{"compound": "Ti2HfNbRu4", "space_group": "#123", "method": "GGA-PBEsol", "D(E) averaged from about 0.2 eV below to about 0.2 eV above E_F [states/eV per atom]": 0.543, "G_VRH [GPa]": 99.54, "Young's modulus (Voigt–Reuss–Hill average) [GPa]": 261.3, "C11 [GPa]": 360.9, "C12 [GPa]": 188.5, "C13 [GPa]": 149.3}
{"compound": "TiTa4", "space_group": "#166", "method": "PBEsol+SOC", "D(E) averaged from about 0.2 eV below to about 0.2 eV above E_F [states/eV per atom]": 1.564}
{"compound": "NbO", "space_group": "#221", "system": "-0.5% uniaxial strain along [111]", "method": "WC", "D(E) averaged from about 0.2 eV below to about 0.2 eV above E_F [states/eV per atom]": 0.376, "strain-induced change in total energy [meV per atom]": 0.310, "uniaxial stress σ (positive in tension) [GPa]": -1.532}
{"compound": "Ta3PtB4", "space_group": "Pmmm", "method": "HSE", "D(E) averaged from about 0.2 eV below to about 0.2 eV above E_F [states/eV per atom]": 0.307}
{"compound": "TiNbSiGe", "space_group": "Pmm2", "method": "LDA", "D(E) averaged from about 0.2 eV below to about 0.2 eV above E_F [states/eV per atom]": 0.605, "⟨v_F⟩ [10⁵ m/s]": 4.578}
{"compound": "ZrSn2Te6", "space_group": "#148", "method": "optB88-vdW", "D(E) averaged from about 0.2 eV below to about 0.2 eV above E_F [states/eV per atom]": 0.760}
{"compound": "Rh", "space_group": "P63/mmc", "system": "+2% biaxial strain in the (0001) plane, other dimensions held", "method": "r2SCAN+SOC", "D(E) averaged from about 0.2 eV below to about 0.2 eV above E_F [states/eV per atom]": 1.549, "⟨v_F⟩ [10⁵ m/s]": 3.876, "strain-induced change in total energy [meV per atom]": 21.64, "mean in-plane normal stress in the tension-positive convention [GPa]": 11.77}
{"compound": "Mo2W5", "space_group": "#166", "method": "OFR2", "D(E) averaged from about 0.2 eV below to about 0.2 eV above E_F [states/eV per atom]": 0.492}
{"compound": "Ta5Ru", "space_group": "#12", "system": "+1.5% uniaxial strain along [010]", "method": "r²SCAN", "D(E) averaged from about 0.2 eV below to about 0.2 eV above E_F [states/eV per atom]": 0.650, "strain-induced change in total energy [meV per atom]": 2.474, "uniaxial stress σ (positive in tension) [GPa]": 3.183}
{"compound": "WGeSi", "space_group": "#12", "method": "LDA", "D(E) averaged from about 0.2 eV below to about 0.2 eV above E_F [states/eV per atom]": 0.165}
{"compound": "Nb2Ni", "space_group": "#140", "method": "GGA-PBEsol", "D(E) averaged from about 0.2 eV below to about 0.2 eV above E_F [states/eV per atom]": 1.178, "G_VRH [GPa]": 65.42, "Young's modulus (Voigt–Reuss–Hill average) [GPa]": 177.6, "C11 [GPa]": 297.5, "C12 [GPa]": 180.9, "C13 [GPa]": 145.9}
{"compound": "ZrPd5", "space_group": "#65", "method": "r2SCAN+rVV10", "D(E) averaged from about 0.2 eV below to about 0.2 eV above E_F [states/eV per atom]": 0.361}